Crystal	Space group	Case	Theory	Surface energy γ [J/m²]
tetragonal indium gallium phosphide In₂GaP₃(100) slab	I4̄m2	6.1 Å film	WC	0.79